First-principles data

Formula, Symmetry, Case, Method, Remark, Result
Mg3Nb6O11, P-3m1, "erbium-on-niobium substitution (Er_Nb), sublattice concentration 1/12", r2SCAN meta-GGA, doubtful: it includes the strain energy of another functional's geometry, energy of substitution -0.7 eV
Sc3Hf2ZrIr6, Cmmm, -, TPSS, -, DOS within ~0.4 eV of E_F 0.559 states/eV per atom